When AcPS (Pnma) is calculated with r²SCAN+rVV10, the nearest-neighbour spacing d(P–P) is 2.24 Å and the nearest-neighbour bond length d(Ac–S) is 2.98 Å.
We ran r²SCAN+rVV10 on Br5Li2Pd (Cmcm, orthorhombic) and found that its nearest-neighbour bond length d(Pd–Br) is 2.45 Å and its nearest-neighbour bond length d(Li–Br) is 2.58 Å.
We ran r2SCAN on Ni2W (Immm, orthorhombic) and found that its nearest-neighbour bond length d(W–Ni) is 2.53 Å.
We ran r²SCAN+rVV10 on BaS6UZr (P-31c, trigonal) and found that its nearest-neighbour bond length d(U–S) is 2.54 Å, its nearest-neighbour bond length d(Zr–S) is 2.55 Å and its nearest-neighbour bond length d(Ba–S) is 3.14 Å.